First-principles data

[r²SCAN] LaAu₄In (space group No. 216): formation energy per atom = -0.52 eV atom⁻¹
[r²SCAN] Ca₃In₂Si₃O₁₂ (space group No. 230): formation energy per atom = -2.94 eV atom⁻¹
[r²SCAN] Sc₃Mn₂RuGe₃ (space group No. 38): formation energy per atom = -0.74 eV atom⁻¹
[r²SCAN] Ru₄Rh₇Pt (space group No. 2): formation energy per atom = 0.01 eV atom⁻¹
[r²SCAN] Ba₃Rh₂In (space group No. 14): formation energy per atom = -0.34 eV atom⁻¹
[r²SCAN] V₆MnFe₅ (space group No. 71): formation energy per atom = -0.09 eV atom⁻¹
[r²SCAN] K2Cu2GeS4 (space group P2/c): formation energy per atom = -0.82 eV atom⁻¹
[r2SCAN+U+rVV10] RbSrVCl₆ (space group No. 149): formation energy per atom = -2.08 eV atom⁻¹